First-principles data

SrGaB2S5O (P1) by r2SCAN (remark: doubtful: the cell and its end members may not have kept one structure) -> ΔH_mix relative to SrGaB2O6 (R-3) and SrGaB2S6 (R-3) -38.56 meV/atom
SrGaB2S2O4 (P-1) by PBEsol (remark: doubtful: the cell and its end members may not have kept one structure) -> ΔH_mix relative to SrGaB2O6 (R-3) and SrGaB2S6 (R-3) -83.09 meV/atom